We ran PET-OMat-S (machine-learned potential) on LiFeP in P4/nmm, No. 129 and found that its heat of formation is -0.67 eV atom⁻¹.

When a sheet of GeTe is calculated with PBEsol, the average nearest-neighbor distance is 2.696 Å, the z_max − z_min of the atomic positions is 3.036 Å, the a is 4.168 Å, the b-axis lattice constant is 4.216 Å and the average of the 3 shortest interatomic distances from the Te site is 2.812 Å.

We ran LDA on WHfO₄ in Cmmm, No. 65 (with the lattice vectors of WRuO₄) and found that its calculated E_gap is 0.00 eV.

When ordered InSb₀.₂₅As₀.₇₅ in P4̄3m, No. 215 is calculated with PET-OMAD-S (machine-learned potential), the heat of formation is -0.15 eV atom⁻¹.